MoSeTe, sheet, two layers, turned 180°, Te over a hollow | revPBE (remark: doubtful) | IP: 5.4 eV
tetragonal InGaPAs (space group P-4m2), 2/2 superlattice | r²SCAN | bulk modulus B0: 70 GPa
4H-zinc(II) sulfide (space group P63mc) | HSE06@PBE | theoretical bandgap: 3.5 eV; vs expt.: band gap = 3.85 eV (4H)
orthorhombic SnPbSi2CGe3 (space group Pmm2), 1/1 superlattice | GGA-PBEsol | formation enthalpy: 0.3 eV atom⁻¹
hexagonal BaP2 (space group P6/mmm) | SevenNet-l3i5 (machine-learned potential) | average volume per atom: 24 Å³/atom
orthorhombic CrFeTe2 (space group Pmmn), 2/2 superlattice | SevenNet-l3i5 (machine-learned potential) | shear modulus (VRH average): 26.04 GPa | Hill Young's modulus EH: 68.75 GPa | isotropic Poisson ratio (VRH): 0.320 | polycrystalline longitudinal sound velocity: 3.731 km s⁻¹ | aggregate shear-wave velocity VS: 1.920 km s⁻¹ | elastic-constant Debye temperature TD: 230.8 K
monoclinic ordered ZnS0.75Se0.25 (space group Cm) | r²SCAN | lattice constant a: 12.80 Å | b lattice parameter: 3.858 Å | c-axis length: 6.680 Å | ρ: 4.465 g/cc | average nearest-neighbour interatomic distance: 2.343 Å | lattice parameter β (conventional cell): 100.0 degrees
monoclinic MnCoAs2P2 (space group P2), 2/2 superlattice | SevenNet-0 (machine-learned potential) (remark: doubtful: it relaxed to a cell whose proportions differ from the given one's by over 8%) | shear modulus (VRH average): 37.32 GPa | Hill Young's modulus EH: 102.6 GPa | isotropic Poisson ratio (VRH): 0.374 | polycrystalline longitudinal sound velocity: 5.468 km s⁻¹ | aggregate shear-wave velocity VS: 2.449 km s⁻¹ | elastic-constant Debye temperature TD: 337.4 K
orthorhombic Sc2TaNbO8 (space group Pmmm), 1/1 superlattice | SevenNet-0 (machine-learned potential) | average volume per atom: 12 Å³/atom
monoclinic Cd3ZnTe2Se2 (space group Pm) | GGA-PBE (remark: doubtful: it includes the strain energy of another functional's geometry) | formation enthalpy: -0.5 eV atom⁻¹
trigonal NaTi2O3 (space group P-3m1) | SevenNet-l3i5 (machine-learned potential) | average volume per atom: 10 Å³/atom
wurtzite cadmium(II) sulfide | HSE06@PBE | theoretical bandgap: 2.1 eV; vs expt.: band gap = 2.4 eV (295 K)